Calculated properties

We ran HSE06 on interstitial H near the interface of amorphous ZrO2 on amorphous Al2O3 (4.2 Å into the amorphous ZrO2 from interface 2, bonded to 1 O at charge +1, bonded to 2 Zr at charge -2) (remark: one site in one model; the glass itself may hold the carrier; this method missed its lab check; includes rebonding) and found that its ε_vert(-2→-1) − E_VBM(a-ZrO₂) is 3.75 eV, its Franck-Condon relaxation energy in charge state -1 after the vertical transition from -2 is 1.08 eV and its mass-weighted distortion ΔQ (-1/-2) is 4.7 amu^½ Å.